{"formula": "h-MgO", "case": "+1.5% (11-20) biaxial strain", "xc": "PBEsol on HSE06 bands + spin-orbit coupling", "orientation-averaged electron mobility at 300 K [cm²/(V s)]": 222.7, "mean μe in the strained plane at 300 K [cm²/(V s)]": 216.7, "electron mobility perpendicular to the strained plane at 300 K [cm²/(V s)]": 234.8, "experiment": "unstrained MgO (Fm-3m): electron mobility = 10 cm²/(V s)"}
{"formula": "Au2K2Te4Th", "sg": "C2/m", "xc": "GGA-PBEsol", "mean atomic volume [Å^3/atom]": 33}